Computed values

HSE06 predicts that AgYS$_2$ in I4$_1$md, no. 109 has a formation energy from the elements of -1.51 eV per atom.